DFT results

formula, space group, system, theory, remark, substitution energy [eV]
hexagonal intermetallic V2Ru3Ir3, P-6m2, "point defect Pt_{Ir}, on 1 of 9 sublattice sites", r²SCAN+SOC, doubtful: it includes the strain energy of another functional's geometry, -0.02
tetragonal intermetallic PtPd4Ni4, I4/mmm, "point defect Co_{Ni}, on 1 of 12 sublattice sites", GGA-PBEsol, -, -0.01
MgTiCu4In2, P4/mmm, "V substituting for Ti, 1 in 4", HSE, doubtful: it includes the strain energy of another functional's geometry, 1.11
palmierite-type Nb2Ba3O8, -, "point defect Er_{Nb}, on 1 of 4 sublattice sites", PET-OMat-S (machine-learned potential), -, 4.42
tetragonal Sr8Sb5Te, I-4, "point defect Ge_{Sb} (site 1 of 2), on 1 of 10 sublattice sites", PET-OMAD-S (machine-learned potential), -, 1.95
cubic manganese metal (Mn), Fm-3m, "point defect Zn_{Mn}, on 1 of 27 sublattice sites", MACE-MPA-0 (machine-learned potential), -, 0.31
orthorhombic RuWO5 (ruthenium tungsten oxide), Amm2, "point defect S_{O} (next to 2 Ru and 1 W), on 1 of 20 sublattice sites", r²SCAN+rVV10, "doubtful: the cells may differ in a second way, such as a distortion that only some of them made, so their differences needn't come from the stated change", 2.77
stannite HgCu2SiTe4, -, "point defect Ru_{Hg}, on 1 of 4 sublattice sites", OFR2, doubtful: it includes the strain energy of another functional's geometry, 1.73
hexagonal W2MoN3 (tungsten molybdenum nitride), P-6m2, "point defect B_{N} (next to 6 W), on 1 of 12 sublattice sites", MS2, doubtful: it includes the strain energy of another functional's geometry, -1.38
monoclinic La4GeBiTe2, P2/m, "point defect In_{Bi}, on 1 of 4 sublattice sites", DFT-LDA, doubtful: it includes the strain energy of another functional's geometry, 1.85
L21 Co2MnGe, -, "point defect Ag_{Mn}, on 1 of 8 sublattice sites", PET-OMat-S (machine-learned potential), -, 2.04
orthorhombic Zr3CAs, Cmcm, "point defect Al_{As}, on 1 of 6 sublattice sites", optPBE-vdW, doubtful: it includes the strain energy of another functional's geometry, 2.10
Ti5Sn3, P63/mcm, "Au substituting for Sn, 1 in 12", GGA-PBEsol, -, 0.37
1T-silicon ditelluride, -, "point defect Pd_{Si}, on 1 of 9 sublattice sites", DFT-LDA, doubtful: it includes the strain energy of another functional's geometry, -1.11
TaMoFe4, F-43m, "W substituting for Mo, 1 in 4", GGA-PBEsol, -, -0.07
Ag4CdGe2S7, Cc, "Si substituting for S (site 7 of 7), 1 in 14", GGA-PBEsol, -, 2.05
infinite-layer CuCaO2, -, "point defect Pt_{Ca}, on 1 of 8 sublattice sites", r²SCAN, -, 7.74
monoclinic ordered Ga0.25Al0.75Sb, Cc, "point defect Mg_{Al} (site 1 of 3), on 1 of 12 sublattice sites", DFT-LDA, -, 0.46
tetragonal Pt6CuSb (platinum copper antimonide), P4/mmm, "point defect Co_{Pt} (next to 4 Cu and 8 Pt), on 1 of 24 sublattice sites", HSE, doubtful: it includes the strain energy of another functional's geometry, -0.88
monoclinic La2TaNbO8 (lanthanum tantalum niobium oxide), C2, "point defect N_{O} (site 1 of 4), on 1 of 16 sublattice sites", HSE, doubtful: it includes the strain energy of another functional's geometry, 5.35
L12 Ni3Ge, -, "point defect Cu_{Ge}, on 1 of 8 sublattice sites", PET-OMat-S (machine-learned potential), -, 1.43
monoclinic barium disulfide (BaS2), C2/c, "point defect Se_{S}, on 1 of 16 sublattice sites", r²SCAN, -, 0.16
stibnite antimony(III) sulfide, -, "point defect Se_{Sb} (5-fold site), on 1 of 16 sublattice sites", r²SCAN+rVV10, -, 2.23
tetragonal Ba2Nb5O9 (barium niobium oxide), P4/mmm, "point defect Hf_{Ba}, on 1 of 4 sublattice sites", HSE, -, 5.14